Compound & Symmetry & Case & Theory & Formation energy [eV per atom] & experimental value \\
\hline
Eu2 F6 Mg1 & P-3m1 & - & r²SCAN & -4.0 & - \\
F6 Ga1 Ni1 & P-1 & - & r²SCAN+U & -2.3 & - \\
Mn1 O2 Sr1 & Cmc2$_{1}$ & - & r²SCAN+U & -2.5 & - \\
Ti4B2O3 & P-3m1 & - & GGA-PBE & -1.9 & - \\
Lu2 Re2 Si4 V1 & P2$_{1}$/c & - & GGA-PBE & -0.6 & - \\
Mn3GeN & Pm-3m & - & r²SCAN & -0.4 & - \\
Au6 Be1 Si1 & R-3 & no spin & r²SCAN & 0.1 & - \\
Mg(ClO$_{4}$)$_{2}$·2H$_{2}$O & P-1 & - & HSE06+D3 & -0.7 & Mg(ClO4)2(H2O)2 (C2/m): formation enthalpy = -1216.3 kJ/mol \\